Computed values

Q: What does HSE06+D3 give for monoclinic LiCdI$_3$ in C2/m, #12?
A: The calculated electronic band gap is 3.63 eV.

Q: What does GW (G₀W₀@r²SCAN) give for trigonal Sc$_2$H$_2$FBr$_3$ in P3m1, #156?
A: The calculated electronic band gap is 4.91 eV.

Q: What does OFR2 give for tetragonal Ca$_2$Rh in I4/mcm, #140?
A: The D(E) averaged from about 0.2 eV below to about 0.2 eV above E$_F$ is 0.576 states/eV per atom.

Q: What does r²SCAN give for monoclinic La$_4$SeS$_3$O$_4$ in Cm, #8 (at 4 GPa)?
A: The longest center-to-vertex distance in the Se coordination polyhedron is 2.218 angstrom and the change in cell volume is -3.942 %.

Q: What does r²SCAN+D3(BJ) give for trigonal Re$_4$Se$_5$Te$_3$ in P3m1, #156?
A: The volume is 22.7 Å³ per atom.

Task: estimate the r²SCAN result for trigonal AlB$_5$N$_6$ in P3m1, #156 (-3.6% biaxial strain in the (10-10) plane, other dimensions held).
Answer: average distance from each atom to its closest neighbor 1.528 angstrom, distance from nitrogen to the closest atom in its first coordination shell 1.482 angstrom and longest center-to-vertex distance in the N coordination polyhedron 1.608 angstrom

Task: estimate the PET-MAD-S 1.6 (machine-learned potential) result for trigonal ZrNbSe$_2$Te$_2$ in P3m1, #156 (remark: doubtful: it includes the strain energy of another functional's geometry).
Answer: heat of formation -1.00 eV/atom

Q: What does PBEsol give for tetragonal MoCo$_3$Si$_5$ in I-4m2, #119 (remark: without LO-TO splitting)?
A: The ω$_{max}$(Γ) is 415 1/cm.

Q: What does r²SCAN+D3(BJ) give for C6H7IO3 in P1?
A: The calculated E$_g$^dir is 4.306 eV.

Task: estimate the mBJ result for cubic NaCaTlGe in F-43m, #216 (remark: doubtful: the gap is so narrow that the bands may be inverted).
Answer: electron effective mass 0.12 m0

Q: What does r²SCAN give for monoclinic Sn$_7$Si$_5$ in Pm, #6?
A: The volume is 28.0 Å³ per atom.

Task: estimate the HSE06+D3 result for orthorhombic SeO$_2$Cl$_2$ in Fdd2, #43 (at 4 GPa).
Answer: calculated electronic band gap 4.15 eV